DFT results

When InGa2BAs4 (Cm) is calculated with mBEEF (remark: doubtful: the gap is so narrow that the bands may be inverted), the hole conductivity effective mass (directional harmonic mean) is 0.076 m0.

We ran DFT-PBEsol on monoclinic Zn3MgCd4S2Te6 (Cm) and found that its hole conductivity effective mass (directional harmonic mean) is 0.206 m0 and its mixing energy relative to Cd2Zn2STe3 and Cd2Mg2STe3 in the P3m1 structure is -22.32 meV atom⁻¹.

When Cs2GeF2Br4 (I4/mmm) is calculated with DFT-PBEsol (remark: doubtful), the hole conductivity effective mass (directional harmonic mean) is 1.029 m0.

When monoclinic MoWSSe3 (P21/m) is calculated with r2SCAN+D3(BJ)-ATM, the hole conductivity effective mass (directional harmonic mean) is 0.895 m0.

When rhombohedral Th2S2SeH2 (R-3m) is calculated with HSEsol (remark: doubtful), the hole conductivity effective mass (directional harmonic mean) is 1.029 m0.

When orthorhombic V4MgCaO10 (Amm2) is calculated with DFT-PBEsol (remark: doubtful), the hole conductivity effective mass (directional harmonic mean) is 6.491 m0.

We ran DFT-PBEsol on monoclinic SrBa5SO5 (Cm) (remark: doubtful) and found that its hole conductivity effective mass (directional harmonic mean) is 1.290 m0.

We ran BEEF-vdW on tetragonal Ti2Cd2Tl3CsO8 (P-4) and found that its hole conductivity effective mass (directional harmonic mean) is 1.740 m0 and its median photon energy of the optical transitions is 5.947 eV.

When monoclinic Sr4SiGeO8 (Pc) is calculated with DFT (r2SCAN) (remark: doubtful), the hole conductivity effective mass (directional harmonic mean) is 2.928 m0.

We ran HSEsol on Na2CdSiS4 (I-42m) and found that its hole conductivity effective mass (directional harmonic mean) is 0.990 m0.

We ran DFT (LDA) on a sheet of ZrTeS4 (P2/m) (2 layers) (remark: doubtful) and found that its hole conductivity effective mass (directional harmonic mean) is 0.150 m0.

When BaSnNb2O8 (C2/m) is calculated with HSE03 (remark: doubtful), the hole conductivity effective mass (directional harmonic mean) is 1.804 m0.

We ran DFT-PBEsol on Cs4CdHgTe4 (I222) (remark: doubtful) and found that its hole conductivity effective mass (directional harmonic mean) is 1.178 m0.

When CsRbAu2S4 (P4/m) is calculated with DFT (LDA) (remark: doubtful), the hole conductivity effective mass (directional harmonic mean) is 0.723 m0.

When orthorhombic Fe4Si7Ge (Imm2) is calculated with DFT (r2SCAN), the hole conductivity effective mass (directional harmonic mean) is 0.284 m0, the arithmetic mean of the Voigt and Reuss shear moduli is 78.16 GPa, the Young's modulus E in the Hill approximation is 198.8 GPa, the mixing energy relative to FeGe2 and FeSi2 in the P42/mnm structure is 7.596 meV atom⁻¹, the Poisson's ratio (Voigt–Reuss–Hill average) is 0.272 and the longitudinal wave velocity of the polycrystalline aggregate is 7.346 km/s.

When monoclinic Sc4Te3Se3 (C2) is calculated with AM05, the hole conductivity effective mass (directional harmonic mean) is 0.249 m0.

We ran DFT-PBEsol on Cs2HfCl4Br2 (C2/m) (remark: doubtful) and found that its hole conductivity effective mass (directional harmonic mean) is 2.615 m0.

When orthorhombic ZnCdMgSe3 (Imm2) is calculated with DFT (r2SCAN), the hole conductivity effective mass (directional harmonic mean) is 0.391 m0.

We ran DFT-PBEsol on orthorhombic SrS2O (Aea2) (remark: doubtful) and found that its hole conductivity effective mass (directional harmonic mean) is 0.932 m0.

We ran r2SCAN+D3(BJ) on an isolated sheet of monoclinic Hf2SSe3 (P21/m) (1 layer) and found that its hole conductivity effective mass (directional harmonic mean) is 0.209 m0.

When monoclinic BiSr8Sb2AsBr4 (Pm) is calculated with DFT-PBEsol, the hole conductivity effective mass (directional harmonic mean) is 0.443 m0 and the mixing energy relative to Sr4SbAsBr2 and Sr4BiSbBr2 in the P21/m structure is 3.456 meV atom⁻¹.

When an isolated sheet of rhombohedral HfS2 (R-3m) (1 layer) is calculated with rVV10, the hole conductivity effective mass (directional harmonic mean) is 0.261 m0.

When monoclinic InCdLiSe3 (Cm) is calculated with DFT-PBEsol, the hole conductivity effective mass (directional harmonic mean) is 0.364 m0, the arithmetic mean of the Voigt and Reuss shear moduli is 13.55 GPa, the Young's modulus E in the Hill approximation is 36.23 GPa, the Poisson's ratio (Voigt–Reuss–Hill average) is 0.337 and the longitudinal wave velocity of the polycrystalline aggregate is 3.349 km/s.

We ran rVV10 on monoclinic CdCaI4 (C2/m) and found that its hole conductivity effective mass (directional harmonic mean) is 0.584 m0, its arithmetic mean of the Voigt and Reuss shear moduli is 8.33 GPa, its Young's modulus E in the Hill approximation is 21.65 GPa and its Poisson's ratio (Voigt–Reuss–Hill average) is 0.300.